Computed values

Task: estimate the PBE0-D3(BJ)//ωB97X-D3(BJ) result for the prereaction complex for Si(OCH₃)₃(CH₂CH₂CH₃)(g) + SiF(OSiH₃)₃(g) → SiF(OCH₃)₂(CH₂CH₂CH₃)(g) + Si(OCH₃)(OSiH₃)₃(g) (singlet; second reactant: a molecular model of a fluoride; surface modeled: silica) (remark: not checked against measurements).
Answer: enthalpy at 298 K relative to the separated reactants -31.3 kJ/mol